We ran PBEsol on Si: silicon with 1 Al, 1 Si and 1 H added, in charge state +2, structure 833735 and found that its energy from the start is 1.04 eV.

When MgO: MgO with 1 C, 2 O, 1 Ti and 1 H added, and 1 Mg removed, in charge state +1, structure 2d89c4 is calculated with PBEsol, the energy from the start is 0.68 eV.

When AlN: AlN with 1 Ge added, and 1 Al and 2 N removed, in charge state −1, structure 6d68fb is calculated with r2SCAN meta-GGA, the energy from the start is -1.08 eV.

We ran PBEsol on HfO2: monoclinic HfO2 with 1 C and 4 H added, in charge state +2, structure 0f72a0 and found that its energy from the start is -0.14 eV.

We ran r2SCAN meta-GGA on SiC: 4H-SiC with 1 C and 1 N added, and 2 Si removed, structure bb7d85 and found that its energy from the start is -7.85 eV.

When InSe: monolayer InSe with 3 O and 1 Se added, structure 4066db is calculated with r2SCAN meta-GGA, the energy from the start is -7.55 eV.

We ran r2SCAN meta-GGA on Al2O3: α-Al2O3 with 1 Mg and 2 H added, and 1 Al removed, in charge state +1, structure b574e9 and found that its energy from the start is -0.79 eV.

We ran r2SCAN meta-GGA on SiO2: α-quartz with 1 N and 1 O added, in charge state −2, structure 6cf45c and found that its energy from the start is -0.77 eV.

We ran PBEsol on ZrO2: monoclinic ZrO2 with 1 Nb added, and 2 O and 1 Zr removed, in charge state +2, structure 4c793f and found that its energy from the start is -0.15 eV.

When GaN: GaN with 4 H added, structure e535f4 is calculated with PBEsol, the energy from the start is -1.68 eV.

When Ge: germanium with 1 As added and 2 Ge removed, in charge state +1, structure 82f32a is calculated with r2SCAN meta-GGA, the energy from the start is 0.40 eV.

We ran PBEsol on MoS2: monolayer MoS2 with 2 Mo and 1 Pd added, structure 692ebd and found that its energy from the start is -3.17 eV.

We ran r2SCAN meta-GGA on Ru: the Ru(0001) surface with 1 Cu, 1 O and 1 H added, structure 32ec19 and found that its energy from the start is -0.76 eV.

We ran PBEsol on TiN: the TiN(001) surface with 1 Hf, 1 N and 2 H added, structure 2f8e86 and found that its energy from the start is -4.40 eV.

When Cu: the Cu(100) surface with 2 Cu and 1 Si added, structure d6f9d0 is calculated with r2SCAN meta-GGA, the energy from the start is -0.61 eV.